[transition-state theory on r²SCAN+rVV10] bare (110) face of tungsten, reaction Hf(NMe2)4 → C8H23HfN4* + H* (by C-H scission; Hf(NMe2)4 = tetrakis(dimethylamido)hafnium) at a full inhibitor layer of diethyl sulfide (bound by Et2S → C2H5S* + C2H5*; 2.7 per nm²), less one molecule per cell,, 1.48 nm² cell, gas at 10 Pa (remark: not checked against measurements; an unconfirmed saddle; assumes that the H is carried off; the inhibitors move aside, over an unknown barrier; with estimated vibrations): log10(r_net / s⁻¹) per site at 150 °C, competing reactions neglected = -0.5, log10(r_net / s⁻¹) per site at 250 °C, competing reactions neglected = -1.7, log10(r_net / s⁻¹) per site at 350 °C, competing reactions neglected = -2.5